Computed values

When the (001) surface of FeSe2 (Pa-3) (11.4 Å film) is calculated with PBE (remark: doubtful), the electron affinity is 4.29 eV. We ran HSE06@PBE on SiO2 (Cc) and found that its calculated band gap is 7.42 eV. In experiments on SiO2 (amorphous, fused silica), the band gap is 9.0 eV (298 K). We ran PBEsol on ZrGeSi4N8 (Pm) and found that its volume is 11.8 Å³ per atom. We ran PBEsol on a thin (100)-oriented layer of RuO2 (thickness ≈ 9 Å, Se substituted for the outermost O) and found that its work function is 5.05 eV. When the (010) face of Sr2PdO3 (Immm) (4.0 Å thick) is calculated with r2SCAN, the surface energy is 1.09 J/m². We ran LDA on the (11-20) surface of In2Ga2PAs3 (R3m) (8.2 Å film) and found that its electron affinity is 4.18 eV. We ran HSE06 on SnGe2O6 (C2) and found that its calculated band gap is 4.42 eV. We ran r2SCAN+D3(BJ) on a sheet of CdCl2 (R-3m) (1 layer) and found that its electron affinity is 3.79 eV. We ran PBE on the (010) surface of FeCoB (Ima2) (10.1 Å film) and found that its net magnetic moment is 1.11 μB per atom. When Vac_{Te}^× (next to 3 Cd and 1 Hg) in CdHgTe2 (P3m1) (36-atom simulation cell, with respect to the elemental phases) is calculated with r2SCAN (remark: doubtful: it includes the strain energy of another functional's geometry), the formation energy is 1.75 eV. When Sb_{As}^× in CuPt-type Ga2AsSb (28-atom simulation cell, with respect to the elemental phases) is calculated with SevenNet-l3i5 (machine-learned potential), the formation energy is 0.40 eV. We ran PBE on Ga2Al3P2As3 (Cm) and found that its volume is 22.5 Å³ per atom.